Relaxed structures from a DFT study of N on C's site at the Si core of the basal 90° Shockley partial in SiC (P63mc)

They can include metastable forms and reference structures, such as a clean host or a free molecule. Learned potentials proposed many of the starting structures, and made any amorphous part.

The defect in the dipole's cell (C447NSi448, net moment 1 μB), relaxed in r2SCAN:
896
Lattice="19.5304 -20.1947 -1.4829 17.7455 20.1947 1.5496 0 0 12.3107" pbc="T T T"
C 7.016 -2.98 -0.085
Si 5.338 -2.253 -0.1
C 19.101 -17.97 -0.016
Si 20.899 -17.344 -0.023
C 15.682 -15.432 0.008
C 20.981 -15.449 -0.003
Si 17.457 -14.804 0.006
Si 22.774 -14.824 0
C 17.497 -12.91 0.021
C 22.815 -12.916 0.023
Si 15.732 -12.283 0.024
Si 21.042 -12.281 0.023
Si 26.389 -12.312 0.044
C 10.429 -10.423 0.03
C 15.736 -10.402 0.036
C 21.057 -10.382 0.038
C 26.402 -10.393 0.048
Si 13.963 -9.786 0.038
Si 19.276 -9.755 0.04
Si 24.624 -9.741 0.044
C 8.651 -7.955 0.007
Si 10.424 -7.361 0.039
C 31.829 -5.328 0.036
Si 6.94 -4.853 -0.032
Si 28.244 -4.638 0.046
C 33.749 -2.816 0.014
C 28.304 -2.72 0.035
Si 31.983 -2.162 0.011
C 13.945 -7.906 0.052
C 19.26 -7.857 0.054
C 24.627 -7.82 0.053
C 29.983 -7.835 0.052
Si 15.7 -7.261 0.058
Si 21.033 -7.219 0.055
Si 26.413 -7.179 0.057
C 10.417 -5.511 0.06
C 15.65 -5.376 0.077
C 20.983 -5.326 0.068
C 26.42 -5.255 0.066
Si 12.143 -4.822 0.081
Si 17.398 -4.725 0.076
Si 22.753 -4.67 0.069
C 12.087 -2.936 0.125
C 17.28 -2.833 0.092
C 22.633 -2.778 0.082
Si 15.482 -2.219 0.11
Si 20.795 -2.172 0.083
Si 26.51 -2.119 0.107
C 15.25 -0.334 0.136
C 20.553 -0.291 0.091
Si 18.751 0.33 0.1
Si 10.323 -2.409 0.152
N 27.053 -0.213 0.203
Si 13.424 0.278 0.188
C 9.899 -0.575 0.448
C 8.31 -0.559 1.1
Si 7.894 -2.392 1.44
C 2.934 -0.316 1.423
Si 4.76 0.294 1.37
C 4.937 2.186 1.434
Si 6.776 2.769 1.439
Si 18.244 -17.333 1.528
C 23.655 -15.468 1.534
C 18.326 -15.441 1.541
Si 20.108 -14.81 1.54
Si 7.771 -7.352 1.539
C 7.784 -5.496 1.521
C 4.442 -2.874 1.451
Si 2.719 -2.212 1.458
Si 34.68 -2.189 1.549
C 34.881 -0.294 1.524
C 29.673 -0.239 1.492
Si 36.684 0.333 1.522
Si 31.436 0.368 1.525
C 31.58 2.259 1.548
Si 33.354 2.874 1.545
C 6.818 4.678 1.494
Si 10.435 10.432 1.543
C 15.805 12.308 1.534
C 21.103 12.287 1.535
Si 17.589 12.933 1.531
Si 22.875 12.888 1.536
Si 12.252 12.965 1.532
C 17.652 14.825 1.513
C 22.913 14.764 1.513
Si 14.113 15.48 1.515
Si 19.442 15.453 1.506
C 19.561 17.35 1.477
Si 17.818 17.996 1.484
Si 14.831 -14.78 1.551
C 14.856 -12.897 1.563
C 20.151 -12.909 1.558
C 25.488 -12.942 1.576
Si 13.089 -12.28 1.565
Si 18.382 -12.282 1.562
Si 23.713 -12.29 1.567
C 13.088 -10.413 1.574
C 18.391 -10.391 1.576
C 23.73 -10.382 1.579
Si 11.313 -9.813 1.572
Si 16.615 -9.766 1.578
Si 21.948 -9.744 1.579
Si 27.295 -9.747 1.591
C 11.305 -7.95 1.579
C 16.594 -7.876 1.593
C 21.942 -7.835 1.591
C 27.306 -7.819 1.596
Si 13.057 -7.303 1.592
Si 18.358 -7.239 1.595
Si 23.723 -7.19 1.593
Si 29.097 -7.188 1.598
C 13.024 -5.428 1.615
C 18.304 -5.351 1.61
C 23.696 -5.278 1.599
C 29.124 -5.266 1.597
Si 9.547 -4.92 1.601
Si 14.756 -4.754 1.62
Si 20.063 -4.704 1.609
Si 30.955 -4.683 1.583
Si 25.485 -4.614 1.593
C 14.654 -2.861 1.647
C 19.94 -2.813 1.62
C 31.048 -2.788 1.571
C 25.44 -2.664 1.586
Si 18.128 -2.198 1.63
Si 23.534 -2.112 1.587
Si 29.281 -2.098 1.575
C 17.911 -0.313 1.642
C 23.277 -0.237 1.575
Si 21.427 0.359 1.606
C 10.506 2.084 1.644
C 15.929 2.203 1.635
C 21.227 2.245 1.614
C 26.402 2.361 1.624
Si 12.299 2.769 1.64
Si 17.689 2.842 1.62
Si 22.948 2.92 1.624
Si 28.153 2.998 1.576
C 12.233 4.672 1.598
C 17.607 4.73 1.598
C 22.902 4.792 1.605
C 28.168 4.848 1.567
Si 8.625 5.288 1.559
Si 14.016 5.331 1.595
Si 19.37 5.373 1.594
Si 24.652 5.441 1.601
Si 29.938 5.434 1.568
C 8.636 7.22 1.553
C 13.991 7.239 1.573
C 19.335 7.264 1.576
C 24.638 7.307 1.582
C 29.949 7.306 1.575
Si 12.204 7.862 1.566
Si 17.555 7.883 1.572
Si 22.864 7.901 1.578
Si 28.177 7.912 1.575
C 12.21 9.774 1.55
C 17.551 9.773 1.555
C 22.856 9.771 1.562
Si 15.778 10.407 1.551
Si 21.089 10.401 1.555
Si 26.399 10.377 1.569
C 9.561 -3.089 1.663
Si 12.87 -2.262 1.673
Si 16.099 0.31 1.664
C 12.576 -0.379 1.754
Si 10.704 0.185 1.887
Si 26.777 0.571 1.927
Si 7.492 0.207 2.748
C 5.621 -0.359 2.88
Si 6.94 -4.853 3.045
C 7.015 -2.979 2.993
Si 5.337 -2.253 2.977
Si 2.075 0.323 2.971
Si 28.856 0.55 3.004
C 7.683 2.106 2.968
C 2.24 2.215 2.993
Si 4.054 2.828 2.982
Si 5.929 5.335 3.034
C 20.295 14.809 3.049
Si 22.076 15.423 3.044
Si 16.788 15.465 3.05
C 16.905 17.362 3.029
C 19.104 -17.969 3.064
Si 20.9 -17.343 3.055
C 15.689 -15.427 3.086
C 20.982 -15.448 3.075
Si 17.461 -14.802 3.085
Si 22.775 -14.823 3.078
C 17.5 -12.907 3.099
C 22.815 -12.916 3.1
Si 15.736 -12.278 3.103
Si 21.042 -12.281 3.1
Si 26.389 -12.312 3.122
C 10.429 -10.421 3.108
C 15.738 -10.398 3.115
C 21.056 -10.384 3.114
C 26.401 -10.393 3.126
Si 13.963 -9.784 3.116
Si 19.276 -9.755 3.118
Si 24.623 -9.74 3.121
C 8.651 -7.954 3.085
C 13.945 -7.904 3.13
C 19.259 -7.857 3.131
C 24.624 -7.819 3.13
C 29.984 -7.836 3.136
Si 10.424 -7.361 3.117
Si 15.7 -7.261 3.135
Si 21.033 -7.219 3.133
Si 26.408 -7.168 3.132
C 10.417 -5.511 3.138
C 20.986 -5.324 3.142
C 31.832 -5.33 3.123
C 26.398 -5.238 3.138
Si 22.758 -4.669 3.139
Si 28.201 -4.58 3.126
C 22.658 -2.77 3.133
C 33.76 -2.82 3.097
C 28.201 -2.606 3.11
Si 20.812 -2.174 3.149
Si 31.998 -2.16 3.101
C 32.264 -0.274 3.06
Si 34.049 0.344 3.07
C 34.206 2.236 3.081
C 23.845 2.274 3.149
C 29.018 2.406 3.098
Si 9.541 2.692 3.136
Si 30.77 2.942 3.095
C 9.525 4.627 3.115
C 14.93 4.711 3.138
C 20.265 4.746 3.136
C 25.538 4.828 3.133
C 30.813 4.814 3.102
Si 11.317 5.296 3.128
Si 16.703 5.356 3.133
Si 22.018 5.399 3.139
Si 27.295 5.457 3.114
C 11.31 7.219 3.107
C 16.669 7.254 3.114
C 21.989 7.28 3.12
C 27.292 7.319 3.112
Si 9.531 7.864 3.092
Si 14.883 7.872 3.11
Si 20.215 7.891 3.114
Si 25.518 7.912 3.118
C 9.54 9.787 3.083
C 14.884 9.771 3.092
C 20.207 9.773 3.096
C 25.512 9.772 3.109
Si 13.108 10.412 3.087
Si 18.439 10.407 3.091
Si 23.739 10.388 3.099
C 13.134 12.323 3.074
C 18.461 12.301 3.073
C 23.743 12.26 3.08
Si 14.927 12.941 3.071
Si 20.238 12.921 3.07
C 14.987 14.837 3.056
C 15.65 -5.376 3.154
Si 12.143 -4.822 3.158
Si 17.398 -4.726 3.153
C 12.087 -2.937 3.203
C 17.281 -2.834 3.169
Si 10.323 -2.409 3.23
Si 15.483 -2.219 3.187
Si 26.251 -2.064 3.187
C 15.25 -0.335 3.212
C 20.592 -0.293 3.151
Si 18.771 0.329 3.167
Si 24.042 0.387 3.169
C 13.239 2.17 3.19
C 18.594 2.22 3.16
Si 15.012 2.819 3.17
Si 20.341 2.86 3.154
Si 25.551 2.967 3.171
C 25.805 -0.234 3.255
Si 13.424 0.278 3.265
C 9.898 -0.575 3.525
C 8.309 -0.559 4.178
Si 4.76 0.294 4.449
C 4.442 -2.874 4.529
Si 7.894 -2.392 4.518
Si 2.718 -2.212 4.537
C 2.932 -0.316 4.501
C 29.662 -0.197 4.537
C 4.936 2.186 4.512
Si 6.776 2.769 4.517
C 18.01 19.892 4.542
Si 18.244 -17.333 4.607
C 23.655 -15.468 4.613
C 18.327 -15.44 4.621
Si 14.829 -14.781 4.628
Si 20.108 -14.81 4.619
C 14.856 -12.898 4.64
C 20.152 -12.909 4.636
Si 13.089 -12.279 4.643
Si 18.383 -12.282 4.64
Si 23.713 -12.29 4.644
Si 7.771 -7.352 4.617
C 7.784 -5.496 4.599
C 31.019 -2.768 4.639
Si 34.686 -2.188 4.63
Si 29.232 -2.044 4.631
C 34.894 -0.294 4.61
Si 36.69 0.333 4.604
Si 31.432 0.378 4.593
C 31.593 2.269 4.623
Si 33.361 2.878 4.624
Si 28.16 3.011 4.645
C 6.818 4.678 4.572
C 28.172 4.864 4.646
Si 8.624 5.288 4.636
Si 29.943 5.443 4.644
C 8.635 7.22 4.63
Si 12.204 7.862 4.644
C 12.21 9.774 4.628
C 17.551 9.773 4.633
C 22.857 9.77 4.64
Si 10.435 10.432 4.623
Si 15.778 10.407 4.629
Si 21.09 10.4 4.632
Si 26.398 10.377 4.647
C 15.805 12.308 4.612
C 21.103 12.286 4.613
Si 17.589 12.932 4.609
Si 22.875 12.888 4.614
Si 12.253 12.965 4.615
C 17.652 14.824 4.591
C 22.913 14.765 4.591
Si 14.116 15.478 4.596
Si 19.442 15.453 4.584
C 19.562 17.35 4.555
Si 17.819 17.996 4.563
C 25.488 -12.942 4.653
C 13.088 -10.411 4.653
C 18.391 -10.392 4.654
C 23.728 -10.382 4.657
Si 11.313 -9.814 4.65
Si 16.615 -9.766 4.657
Si 21.946 -9.748 4.657
Si 27.294 -9.743 4.668
C 11.305 -7.951 4.657
C 16.594 -7.875 4.672
C 21.935 -7.843 4.669
C 27.302 -7.811 4.671
Si 13.057 -7.303 4.671
Si 18.358 -7.24 4.673
Si 23.714 -7.199 4.671
Si 29.089 -7.173 4.67
C 13.024 -5.428 4.693
C 18.305 -5.351 4.687
C 23.676 -5.298 4.679
C 29.107 -5.239 4.664
Si 9.547 -4.92 4.678
Si 14.757 -4.755 4.698
Si 20.065 -4.706 4.684
Si 30.941 -4.666 4.656
Si 25.457 -4.635 4.689
C 9.561 -3.089 4.741
C 14.654 -2.862 4.724
C 19.948 -2.813 4.69
C 25.362 -2.739 4.707
Si 18.133 -2.198 4.703
Si 23.499 -2.138 4.694
C 17.92 -0.314 4.709
C 23.209 -0.265 4.703
Si 16.103 0.31 4.736
Si 21.413 0.347 4.701
C 10.506 2.084 4.722
C 15.93 2.203 4.711
C 21.235 2.237 4.692
C 26.419 2.387 4.702
Si 12.299 2.769 4.717
Si 17.69 2.84 4.696
Si 22.973 2.884 4.693
C 12.233 4.672 4.675
C 17.606 4.729 4.674
C 22.911 4.768 4.674
Si 14.016 5.331 4.672
Si 19.37 5.371 4.67
Si 24.658 5.429 4.674
C 13.99 7.239 4.651
C 19.335 7.263 4.654
C 24.639 7.3 4.658
C 29.952 7.314 4.652
Si 17.555 7.882 4.65
Si 22.867 7.9 4.655
Si 28.177 7.914 4.654
Si 12.87 -2.262 4.75
C 12.575 -0.379 4.831
Si 26.65 0.526 4.868
Si 10.704 0.185 4.964
Si 7.492 0.207 5.826
C 5.621 -0.359 5.958
Si 28.804 0.532 6.039
C 7.683 2.106 6.046
C 19.1 -17.97 6.144
Si 20.898 -17.344 6.135
Si 6.94 -4.853 6.123
C 7.015 -2.98 6.071
Si 5.337 -2.253 6.055
C 32.262 -0.27 6.134
Si 2.074 0.323 6.052
Si 34.046 0.345 6.147
C 2.239 2.215 6.072
Si 4.054 2.828 6.061
Si 5.928 5.335 6.112
Si 14.928 12.941 6.15
Si 20.238 12.92 6.148
C 14.989 14.836 6.136
C 20.295 14.809 6.127
Si 22.076 15.423 6.121
Si 16.789 15.464 6.129
C 16.909 17.361 6.108
C 15.685 -15.429 6.164
C 20.981 -15.449 6.154
Si 17.458 -14.803 6.163
Si 22.774 -14.824 6.156
C 17.498 -12.909 6.177
C 22.815 -12.917 6.179
Si 15.734 -12.281 6.181
Si 21.041 -12.283 6.179
Si 26.389 -12.311 6.199
C 10.428 -10.424 6.187
C 15.737 -10.4 6.194
C 21.055 -10.386 6.193
C 26.401 -10.391 6.204
Si 13.963 -9.786 6.196
Si 19.274 -9.757 6.196
Si 24.622 -9.741 6.199
C 8.651 -7.955 6.162
C 13.945 -7.905 6.208
C 19.256 -7.86 6.21
C 24.621 -7.822 6.209
C 29.98 -7.828 6.208
Si 10.424 -7.361 6.195
Si 15.701 -7.261 6.214
Si 21.028 -7.224 6.211
Si 26.406 -7.17 6.213
C 10.417 -5.511 6.216
C 15.651 -5.376 6.232
C 20.977 -5.332 6.222
C 31.826 -5.325 6.195
C 26.393 -5.249 6.222
Si 12.143 -4.822 6.236
Si 17.399 -4.726 6.23
Si 22.746 -4.683 6.222
Si 28.191 -4.57 6.199
C 17.284 -2.834 6.244
C 22.628 -2.79 6.23
C 33.752 -2.818 6.171
C 28.182 -2.596 6.183
Si 20.797 -2.179 6.234
Si 31.985 -2.154 6.169
C 20.561 -0.298 6.235
Si 18.758 0.327 6.246
C 18.592 2.219 6.236
C 34.207 2.237 6.161
C 23.85 2.265 6.233
C 29.005 2.393 6.165
Si 9.541 2.692 6.213
Si 15.011 2.819 6.246
Si 20.342 2.858 6.227
Si 30.76 2.934 6.163
Si 25.558 2.963 6.237
C 9.525 4.626 6.193
C 14.929 4.71 6.215
C 20.266 4.744 6.211
C 25.537 4.828 6.215
C 30.81 4.811 6.178
Si 11.317 5.296 6.205
Si 16.702 5.356 6.209
Si 22.022 5.388 6.209
Si 27.294 5.459 6.19
C 11.309 7.219 6.185
C 16.668 7.254 6.191
C 21.992 7.273 6.194
C 27.291 7.321 6.192
Si 9.53 7.865 6.17
Si 14.883 7.872 6.187
Si 20.216 7.888 6.19
Si 25.518 7.908 6.196
C 9.538 9.787 6.16
C 14.884 9.771 6.17
C 20.208 9.771 6.174
C 25.511 9.77 6.186
Si 13.109 10.412 6.166
Si 18.439 10.406 6.169
Si 23.74 10.388 6.176
C 13.136 12.322 6.154
C 18.462 12.301 6.151
C 23.743 12.26 6.158
C 12.087 -2.937 6.28
Si 10.323 -2.409 6.308
Si 15.485 -2.219 6.263
Si 26.226 -2.058 6.256
C 15.25 -0.334 6.285
Si 13.424 0.278 6.34
Si 24.028 0.373 6.262
C 13.239 2.17 6.267
C 25.795 -0.223 6.368
C 9.899 -0.575 6.603
C 8.31 -0.559 7.256
Si 4.761 0.294 7.526
C 4.442 -2.875 7.607
Si 7.894 -2.392 7.596
Si 2.719 -2.212 7.614
C 2.934 -0.316 7.579
C 29.661 -0.206 7.588
C 4.937 2.186 7.59
Si 6.776 2.769 7.595
C 6.818 4.678 7.649
C 19.562 17.35 7.634
Si 17.819 17.996 7.642
C 18.009 19.893 7.625
Si 18.236 -17.335 7.686
C 23.655 -15.468 7.69
C 18.322 -15.443 7.699
Si 14.822 -14.788 7.705
Si 20.106 -14.811 7.697
C 14.852 -12.903 7.717
C 20.15 -12.91 7.715
C 25.488 -12.942 7.731
Si 13.085 -12.286 7.722
Si 18.381 -12.283 7.719
Si 23.713 -12.29 7.722
C 13.087 -10.416 7.732
C 18.391 -10.393 7.733
C 23.728 -10.383 7.735
Si 11.314 -9.814 7.728
Si 16.614 -9.768 7.736
Si 21.945 -9.748 7.735
Si 27.294 -9.743 7.746
C 11.305 -7.951 7.734
C 21.934 -7.843 7.748
Si 7.771 -7.352 7.695
Si 13.057 -7.303 7.749
Si 23.713 -7.2 7.749
Si 29.088 -7.173 7.745
C 7.784 -5.496 7.677
C 29.104 -5.24 7.737
Si 30.938 -4.666 7.73
C 31.015 -2.771 7.712
Si 34.679 -2.188 7.705
Si 29.228 -2.049 7.693
C 34.877 -0.293 7.695
Si 36.682 0.333 7.686
Si 31.417 0.377 7.656
C 31.581 2.267 7.699
Si 33.353 2.877 7.7
Si 28.152 3.008 7.709
C 28.171 4.859 7.723
Si 8.624 5.287 7.714
Si 14.016 5.331 7.749
Si 19.368 5.372 7.745
Si 29.941 5.439 7.718
C 8.635 7.22 7.708
C 13.99 7.239 7.729
C 19.334 7.264 7.73
C 24.64 7.297 7.738
C 29.951 7.31 7.729
Si 12.203 7.863 7.722
Si 17.555 7.882 7.727
Si 22.867 7.898 7.73
Si 28.177 7.91 7.733
C 12.208 9.775 7.706
C 17.551 9.773 7.71
C 22.858 9.769 7.716
Si 10.433 10.436 7.698
Si 15.779 10.407 7.706
Si 21.09 10.4 7.71
Si 26.399 10.376 7.724
C 15.807 12.308 7.69
C 21.104 12.286 7.691
Si 17.59 12.932 7.687
Si 22.876 12.888 7.692
Si 12.251 12.969 7.689
C 17.653 14.824 7.67
C 22.913 14.764 7.669
Si 14.112 15.481 7.671
Si 19.442 15.453 7.662
C 16.593 -7.877 7.751
C 27.301 -7.812 7.751
Si 18.357 -7.241 7.752
C 13.024 -5.428 7.771
C 18.303 -5.352 7.767
C 23.674 -5.3 7.761
Si 9.547 -4.92 7.756
Si 14.757 -4.754 7.775
Si 20.062 -4.708 7.765
Si 25.454 -4.635 7.768
C 9.561 -3.089 7.818
C 14.656 -2.861 7.802
C 19.941 -2.816 7.775
C 25.355 -2.739 7.795
Si 12.871 -2.262 7.827
Si 18.127 -2.198 7.784
Si 23.488 -2.145 7.774
C 17.902 -0.314 7.786
C 23.174 -0.275 7.778
Si 16.095 0.31 7.813
Si 21.384 0.346 7.777
C 10.506 2.084 7.799
C 15.926 2.203 7.788
C 21.228 2.238 7.767
C 26.413 2.388 7.782
Si 12.299 2.769 7.794
Si 17.686 2.842 7.771
Si 22.967 2.885 7.763
C 12.233 4.672 7.753
C 17.605 4.73 7.75
C 22.909 4.768 7.75
Si 24.657 5.425 7.751
C 12.577 -0.379 7.908
Si 26.631 0.534 7.95
Si 10.705 0.185 8.042
Si 7.493 0.207 8.903
C 5.622 -0.359 9.036
Si 28.778 0.519 9.043
C 7.016 -2.98 9.148
Si 5.338 -2.253 9.133
Si 2.075 0.322 9.128
C 7.683 2.106 9.123
C 2.24 2.215 9.149
Si 4.054 2.828 9.138
C 19.099 -17.971 9.219
Si 20.898 -17.344 9.211
C 15.676 -15.436 9.242
C 20.981 -15.449 9.231
Si 17.453 -14.807 9.241
Si 22.774 -14.824 9.233
C 8.652 -7.955 9.24
Si 6.94 -4.853 9.201
C 33.747 -2.815 9.247
Si 31.979 -2.158 9.24
C 32.211 -0.269 9.225
Si 34.022 0.344 9.233
C 34.194 2.234 9.24
C 28.985 2.368 9.238
Si 30.744 2.925 9.237
Si 5.928 5.335 9.19
Si 9.53 7.865 9.247
C 9.538 9.787 9.236
C 14.884 9.771 9.248
Si 13.108 10.413 9.242
Si 18.439 10.407 9.246
C 13.135 12.323 9.228
C 18.462 12.301 9.229
C 23.743 12.259 9.235
Si 14.927 12.942 9.226
Si 20.239 12.92 9.226
C 14.987 14.837 9.211
C 20.295 14.809 9.205
Si 22.076 15.423 9.199
Si 16.787 15.465 9.205
C 16.905 17.363 9.185
C 17.495 -12.912 9.255
C 22.815 -12.917 9.256
Si 15.73 -12.286 9.259
Si 21.041 -12.282 9.257
Si 26.389 -12.312 9.276
C 10.429 -10.425 9.263
C 15.736 -10.403 9.272
C 21.056 -10.385 9.272
C 26.401 -10.393 9.281
Si 13.963 -9.787 9.272
Si 19.275 -9.757 9.274
Si 24.623 -9.741 9.277
C 13.945 -7.906 9.286
C 19.258 -7.859 9.288
C 24.623 -7.821 9.287
C 29.983 -7.836 9.28
Si 10.424 -7.361 9.272
Si 15.7 -7.261 9.291
Si 21.031 -7.221 9.289
Si 26.406 -7.17 9.294
C 10.417 -5.511 9.293
C 15.65 -5.376 9.31
C 20.981 -5.328 9.302
C 31.828 -5.326 9.268
C 26.393 -5.24 9.306
Si 12.143 -4.822 9.314
Si 17.398 -4.726 9.309
Si 22.752 -4.677 9.304
Si 28.193 -4.581 9.272
C 17.281 -2.833 9.324
C 22.638 -2.784 9.322
C 28.181 -2.61 9.255
Si 15.483 -2.218 9.342
Si 20.793 -2.175 9.316
Si 26.228 -2.055 9.329
C 20.529 -0.296 9.306
Si 18.74 0.328 9.321
Si 23.961 0.371 9.317
C 13.239 2.17 9.345
C 18.584 2.221 9.311
C 23.832 2.268 9.312
Si 9.542 2.692 9.291
Si 15.011 2.819 9.324
Si 20.331 2.863 9.299
Si 25.547 2.951 9.314
C 9.525 4.626 9.27
C 14.929 4.711 9.293
C 20.261 4.748 9.286
C 25.534 4.816 9.3
C 30.8 4.8 9.255
Si 11.317 5.296 9.283
Si 16.702 5.356 9.287
Si 22.014 5.4 9.279
Si 27.294 5.441 9.272
C 11.309 7.219 9.262
C 16.669 7.254 9.268
C 21.988 7.28 9.268
C 27.292 7.308 9.273
Si 14.883 7.872 9.265
Si 20.214 7.891 9.266
Si 25.519 7.906 9.273
C 20.207 9.773 9.251
C 25.513 9.768 9.264
Si 23.74 10.386 9.253
C 12.087 -2.936 9.357
Si 10.324 -2.409 9.385
C 15.25 -0.333 9.366
Si 13.424 0.278 9.42
C 25.76 -0.221 9.468
C 9.899 -0.575 9.68
C 8.31 -0.559 10.333
Si 4.761 0.294 10.604
C 4.442 -2.875 10.684
Si 7.894 -2.392 10.673
Si 2.719 -2.212 10.692
C 2.934 -0.317 10.656
C 29.471 -0.208 10.696
Si 31.352 0.38 10.744
C 4.937 2.185 10.667
Si 6.776 2.769 10.672
C 6.818 4.678 10.727
C 17.652 14.825 10.746
C 22.914 14.764 10.746
Si 14.111 15.482 10.746
Si 19.442 15.453 10.739
C 19.561 17.35 10.711
Si 17.818 17.996 10.718
C 18.01 19.892 10.701
Si 18.238 -17.336 10.76
C 23.655 -15.468 10.768
C 18.323 -15.443 10.775
Si 14.815 -14.799 10.784
Si 20.106 -14.811 10.774
C 14.847 -12.911 10.795
C 20.15 -12.91 10.792
C 25.488 -12.942 10.808
Si 13.083 -12.287 10.797
Si 18.381 -12.283 10.795
Si 23.713 -12.29 10.8
C 13.087 -10.417 10.807
C 18.391 -10.393 10.81
C 23.729 -10.382 10.813
Si 11.313 -9.814 10.804
Si 16.615 -9.767 10.812
Si 21.948 -9.745 10.813
Si 27.295 -9.747 10.822
C 11.305 -7.951 10.812
C 16.594 -7.876 10.827
C 21.941 -7.836 10.825
C 27.305 -7.819 10.826
Si 7.771 -7.352 10.772
Si 13.057 -7.303 10.826
Si 18.358 -7.239 10.829
Si 23.722 -7.191 10.828
Si 29.095 -7.188 10.816
C 7.784 -5.496 10.754
C 13.024 -5.428 10.848
C 18.303 -5.351 10.845
C 23.692 -5.279 10.842
C 29.118 -5.265 10.803
Si 9.547 -4.92 10.833
Si 20.062 -4.705 10.843
Si 30.944 -4.674 10.804
C 31.019 -2.769 10.783
Si 34.679 -2.188 10.781
Si 29.23 -2.095 10.763
C 23.098 -0.261 10.834
C 34.881 -0.295 10.763
Si 36.684 0.332 10.758
Si 21.346 0.351 10.843
C 21.212 2.245 10.839
C 31.555 2.26 10.779
Si 22.936 2.924 10.828
Si 28.136 2.938 10.8
Si 33.341 2.87 10.779
C 12.233 4.672 10.831
C 17.606 4.73 10.83
C 22.897 4.793 10.819
C 28.159 4.808 10.808
Si 8.625 5.287 10.791
Si 14.016 5.331 10.827
Si 19.369 5.373 10.824
Si 24.651 5.434 10.827
Si 29.928 5.418 10.798
C 8.635 7.22 10.785
C 13.991 7.238 10.806
C 19.335 7.265 10.808
C 24.638 7.302 10.814
C 29.945 7.295 10.808
Si 12.204 7.862 10.799
Si 17.555 7.883 10.805
Si 22.864 7.899 10.808
Si 28.176 7.91 10.809
C 12.21 9.774 10.783
C 17.551 9.773 10.788
C 22.857 9.77 10.794
Si 10.434 10.432 10.773
Si 15.778 10.407 10.784
Si 21.09 10.4 10.787
Si 26.399 10.376 10.801
C 15.806 12.308 10.767
C 21.103 12.286 10.769
Si 17.589 12.933 10.764
Si 22.876 12.888 10.769
Si 12.252 12.967 10.764
Si 14.756 -4.754 10.853
Si 25.48 -4.615 10.862
C 9.562 -3.089 10.896
C 14.654 -2.86 10.88
C 19.939 -2.812 10.856
C 25.424 -2.664 10.921
Si 12.87 -2.262 10.905
Si 18.126 -2.196 10.864
Si 23.488 -2.115 10.868
C 17.907 -0.311 10.873
Si 16.097 0.31 10.896
C 10.507 2.084 10.877
C 15.927 2.203 10.867
C 26.388 2.332 10.886
Si 12.299 2.769 10.872
Si 17.687 2.842 10.851
C 12.576 -0.379 10.987
Si 10.705 0.185 11.12
Si 26.035 0.53 11.177
Si 7.493 0.207 11.981
C 5.622 -0.359 12.113
Si 2.075 0.322 12.205
C 7.683 2.106 12.201
C 2.24 2.215 12.226
Si 4.054 2.828 12.215
C 32.221 -0.272 12.276
Si 34.028 0.343 12.294
Si 28.827 0.414 12.308
Si 23.955 0.518 12.287
C 34.196 2.233 12.312
C 28.948 2.286 12.343
Si 30.73 2.895 12.329
C 9.525 4.627 12.348
C 30.785 4.777 12.337
Si 5.929 5.335 12.267
Si 27.294 5.451 12.345
C 11.31 7.219 12.34
C 16.669 7.254 12.347
C 27.292 7.314 12.346
Si 9.531 7.864 12.325
Si 14.883 7.872 12.343
Si 20.214 7.891 12.345
C 9.54 9.786 12.314
C 14.884 9.771 12.325
C 20.207 9.773 12.329
C 25.512 9.77 12.341
Si 13.108 10.412 12.319
Si 18.438 10.407 12.324
Si 23.739 10.387 12.332
C 13.134 12.323 12.305
C 18.461 12.302 12.306
C 23.743 12.259 12.313
Si 14.927 12.942 12.303
Si 20.238 12.921 12.303
C 14.986 14.838 12.288
C 20.295 14.809 12.282
Si 22.076 15.423 12.277
Si 16.787 15.465 12.282
C 16.904 17.362 12.262
C 13.239 2.17 12.423
C 18.588 2.222 12.393
C 23.786 2.373 12.381
Si 9.542 2.692 12.369
Si 15.011 2.819 12.403
Si 20.335 2.864 12.383
Si 25.529 2.99 12.407
C 14.93 4.711 12.372
C 20.263 4.749 12.367
C 25.534 4.84 12.375
Si 11.317 5.296 12.361
Si 16.703 5.356 12.366
Si 22.016 5.399 12.366
C 21.989 7.28 12.35
Si 25.518 7.91 12.35
C 18.01 19.892 13.776
